- ordered Si1.5Ge1.5P4 [No. 6]: MACE-MPA-0 (machine-learned potential) ΔEf 0.09 eV per atom
- ordered MoS1.5Se0.5 [No. 187], P-6m2 ordering, 15% unlike pairs: PBE+D3(BJ) ΔEf -0.93 eV per atom
- ordered Si0.125Ge0.875 [No. 38]: rev-vdW-DF2 (remark: doubtful: it includes the strain energy of another functional's geometry) ΔEf 0.11 eV per atom
- MoSiC2 [P-4m2]: DFT-PBEsol ΔEf 0.41 eV per atom